First-principles data

[ωB97X] PbSeS [Ima2, #46] (remark: doubtful: the cell and its end members may not have kept one structure): mixing energy relative to PbSe2 and PbS2 in the I4/mcm structure = 15.02 meV per atom
[r²SCAN] Pb2Se3S [Fmm2, #42] (remark: doubtful: the cell and its end members may not have kept one structure): mixing energy relative to PbSe2 and PbS2 in the I4/mcm structure = 10.33 meV per atom